When tetrakis(ethylmethylamido)hafnium adsorbed on a full inhibitor layer of ethanol (bound by EtOH + OH* → C2H5O* + H2O; 5.9 per nm²) on amorphous HfO2 with 6.7 OH per nm² (1.19 nm² cell) is calculated with transition-state theory on r²SCAN+rVV10 (remark: not checked against measurements; crowded by its periodic images; one patch of a glass that a learned potential made; with estimated vibrations), the Arrhenius activation energy for molecular desorption (250 °C) is 0.83 eV, the log10 of the prefactor of molecular desorption in s⁻¹ at 250 °C is 20.4, the log10 of the molecular desorption rate constant in s⁻¹ at 150 °C is 10.6 and the log10 of the molecular desorption rate constant in s⁻¹ at 250 °C is 12.5.
When (1-ethyl-1,4-cyclohexadiene)(ethylbenzene)ruthenium adsorbed on a full inhibitor layer of 3-hexyne (bound by hexyne → C6H9* + ½ H2; 2.7 per nm²), less one molecule per cell, on bare Cu(111) (1.48 nm² cell) is calculated with r²SCAN+rVV10, the nearest-neighbor distance from the molecule's H to surface Cu is 2.58 angstrom, the height of the precursor Ru atom above the topmost heavy atom of the undisturbed layer is 1.8 angstrom and the Bader net charge of the adsorbate is -0.02 e.
We ran transition-state theory on r²SCAN+rVV10 on the reaction O-H* + Ru(EtCp)2 → O-Ru(EtCp)* + EtCpH (Ru(EtCp)2 = bis(ethylcyclopentadienyl)ruthenium) at a full inhibitor layer of octylphosphonic acid (bound by OctPO3H2 + OH* → PC8H18O3* + H2O; 4.1 per nm²), less one molecule per cell, on amorphous SiO2 with 4.1 OH per nm² (1.45 nm² cell, gas at 10 Pa) (remark: not checked against measurements; from a constrained structure, not a true saddle; one patch of a glass that a learned potential made; the reference layer relaxed to a lower form; the separated products may be too high; the slab has a lower form; with estimated vibrations) and found that its log10 of net reaction events per site per second at 150 °C, disregarding competing reactions is -35.2, its log10 of net reaction events per site per second at 250 °C, disregarding competing reactions is -29.1 and its log10 of net reaction events per site per second at 350 °C, disregarding competing reactions is -25.0.
We ran optB88-vdW//r²SCAN+rVV10 on the reaction C2H5S2* → C2H4 + HS* + S* at a full inhibitor layer of 1,2-ethanedithiol (bound by ethanedithiol → C2H5S2* + ½ H2; 3.4 per nm²) on clean TiN (100) facet (surface cell area 1.78 nm²) (remark: r2SCAN+rVV10 missed its lab check on layers' densities and losses; a structure isn't fully relaxed; the reference surface relaxed to a lower form) and found that its activation barrier is 1.55 eV.